DFT results

C₄H₆CuO₆ (P2₁/c, No. 14) was studied in r2SCAN+rVV10, where its electron mass within layers equals 18 m_e, its electron density of states mass equals 7.2 m_e, its effective density of conduction states at 300 K equals 4.8e+20 per cm³, its distance to the next conduction band of its spin equals 0.00 eV, its distance to the conduction bottom of the other spin equals 2.86 eV and its hole mass equals 14 m_e.
Within DFT (r2SCAN), Sc₃HfCu₂ (P4/mmm, No. 123) is found to have a mean Bader charge (Sc) of 1.37 e, a mean Bader charge (Hf) of -1.01 e and a mean Bader charge (Cu) of -1.55 e.
Mg2Ga4Al (I4/mmm) was studied in DFT (r2SCAN), where its elastic constant (C11) equals 114 GPa, its elastic constant (C12) equals 53.5 GPa, its elastic constant (C13) equals 28.7 GPa, its elastic constant (C33) equals 128 GPa, its elastic constant (C44) equals 33.7 GPa and its elastic constant (C66) equals 32.1 GPa.
Within DFT (r2SCAN), W3Mo13 (Amm2) is found to have a mean Bader basin volume (W) of 16.8 Å³ and a mean Bader basin volume (Mo) of 15.4 Å³.
ZrNbAs (I4/mmm, No. 139) was studied in DFT (r2SCAN), where its mean Bader charge (Zr) equals 1.36 e, its mean Bader charge (Nb) equals 0.40 e and its mean Bader charge (As) equals -1.76 e.
CaAg₈Zn₄ (I4/mmm, No. 139) was studied in DFT (r2SCAN), where its energy of formation equals -0.14 eV/atom.
SmFeB₄ (Pbam, No. 55) was studied in DFT (r2SCAN), where its shear modulus equals 177 GPa, its Young's modulus equals 404 GPa, its Poisson ratio equals 0.14, its density equals 6.90 g/cm³, its hydrostatic bulk modulus equals 187 GPa and its universal anisotropy index equals 0.14.
Within r2SCAN+rVV10, C₁₆H₁₀O₅ (Pc, No. 7) is found to have an electron density of states mass of 3.3 m_e, an effective density of conduction states at 300 K of 1.5e+20 per cm³, a distance to the next conduction band of 0.00 eV, a hole mass of 2.7 m_e, a hole density of states mass of 3.8 m_e and an effective density of valence states at 300 K of 1.8e+20 per cm³.